Formula & System & Theory & Remark & Conduction band minimum below the vacuum level [eV] \\
\hline
Ge₂SeTe & two-dimensional (2D) nanosheet, isotropic in-plane strain of +0.75% & DFT (PBEsol) & doubtful & 3.65 \\
Ga4TeSeS2 & sheet, +0.75% uniaxial strain along a shortest lattice vector & DFT (PBEsol) & doubtful & 4.13 \\